Calculated properties

[DFT-PBEsol] La-Co-Sn compound La2CoSn [R3m, rhombohedral], +1.6% (11-20) biaxial strain, out-of-plane dimension fixed: lowest optical phonon at the zone centre (negative if imaginary) = 79.01 cm⁻¹
[BLYP] anti-K2NiF4-type Ca4Bi2O: lowest optical phonon at the zone centre (negative if imaginary) = -42.80 cm⁻¹
[DFT-PBEsol] Zr2RuSi2 (zirconium ruthenium silicide) [Immm, orthorhombic], +1% strain along the [001] axis, no transverse cell relaxation: lowest optical phonon at the zone centre (negative if imaginary) = 144.3 cm⁻¹
[HISS] Zr-Ta-Fe compound ZrTaFe2 [P4/mmm, tetragonal], at the lattice parameters of ZrTaRu2 (remark: doubtful): lowest optical phonon at the zone centre (negative if imaginary) = -107.8 cm⁻¹
[DFT-PBEsol] SnB2TiSe6 [R-3, rhombohedral]: lowest optical phonon at the zone centre (negative if imaginary) = 31.53 cm⁻¹
[PET-MAD-S 1.6 (machine-learned potential)] HfNbTa2Ge2 (hafnium niobium tantalum germanide) [Cmcm, orthorhombic], at 10 gigapascals: lowest optical phonon at the zone centre (negative if imaginary) = -63.35 cm⁻¹
[DFT (r2SCAN)] RaPbWO6 [P312]: lowest optical phonon at the zone centre (negative if imaginary) = 34.40 cm⁻¹, mean electronic relative permittivity = 4.467, long-wavelength refractive index (mean over directions) = 2.114
[DFT (LDA)] SrHgSi [P63/mmc]: lowest optical phonon at the zone centre (negative if imaginary) = 26.76 cm⁻¹